cubic Co<sub>8</sub>N [Fm-3m]
functional: DFT (PBEsol)
density of states within about 0.2 eV of the Fermi level: 1.116 states/eV per atom
spin polarisation near the Fermi level: -54.15 %
shear modulus (Hill average): 114.4 GPa
Young's modulus (Hill average): 297.5 GPa
elastic constant C11: 369.4 GPa
elastic constant C12: 189.0 GPa

cubic RhGa [Pm-3m], cell parameters taken from CoGa
functional: DFT-LDA
density of states within about 0.2 eV of the Fermi level: 0.282 states/eV per atom
mean Fermi velocity: 5.887 10⁵ m/s

orthorhombic Sr<sub>2</sub>LiSi [Amm2]
functional: vdW-DF3-opt1
density of states within about 0.2 eV of the Fermi level: 0.757 states/eV per atom
mean Fermi velocity: 2.581 10⁵ m/s

cubic Ti<sub>4</sub>O [Pm-3m], cell parameters taken from Zr<sub>4</sub>O
functional: r2SCAN+rVV10
density of states within about 0.2 eV of the Fermi level: 0.846 states/eV per atom

tetragonal Sc<sub>2</sub>RuNi [P4/mmm]
functional: r2SCAN+rVV10
density of states within about 0.2 eV of the Fermi level: 0.380 states/eV per atom

hexagonal Ni<sub>2</sub>Si<sub>3</sub> [P6<sub>3</sub>/mmc]
functional: HSE06 hybrid DFT
density of states within about 0.2 eV of the Fermi level: 0.218 states/eV per atom

monoclinic Nb<sub>6</sub>Cr [C2/m], uniaxial strain ∥ [100]: +1%
functional: DFT (PBEsol)
density of states within about 0.2 eV of the Fermi level: 1.273 states/eV per atom
energy relative to the unstrained cell: 0.463 meV/atom
uniaxial stress, positive in tension: 0.786 GPa

Ti2GaN [P63/mmc], on the lattice of Ti2AlN
functional: r2SCAN+SOC
density of states within about 0.2 eV of the Fermi level: 0.401 states/eV per atom

orthorhombic V<sub>5</sub>Pb [Cmmm]
functional: BEEF-vdW
density of states within about 0.2 eV of the Fermi level: 0.978 states/eV per atom

tetragonal LaOsSi<sub>3</sub> [I4mm]
functional: mBEEF
density of states within about 0.2 eV of the Fermi level: 0.360 states/eV per atom

monoclinic RhSi [P2<sub>1</sub>/c]
functional: DFT (PBEsol)
density of states within about 0.2 eV of the Fermi level: 0.089 states/eV per atom

BaSrPt2Ge6 [Amm2]
functional: HISS
density of states within about 0.2 eV of the Fermi level: 0.282 states/eV per atom

YRu2Ga2C [P4/mmm], on the lattice of YFe2Ga2C
functional: rMS-RPBEl
density of states within about 0.2 eV of the Fermi level: 0.475 states/eV per atom

TaReMoP3 [Cm]
functional: WC
density of states within about 0.2 eV of the Fermi level: 0.425 states/eV per atom

hexagonal Au<sub>5</sub>Ag [P-62m]
functional: WC
density of states within about 0.2 eV of the Fermi level: 0.295 states/eV per atom

WC-type RuB
functional: r2SCAN meta-GGA
density of states within about 0.2 eV of the Fermi level: 0.261 states/eV per atom
mean Fermi velocity: 7.023 10⁵ m/s
Drude plasma energy (mean over directions): 5.981 eV
Drude plasma energy (in the basal plane): 6.825 eV
Drude plasma energy (along c): 3.762 eV
resistivity times mean free path, ρλ (mean over directions): 10.34 10⁻¹⁶ Ω m²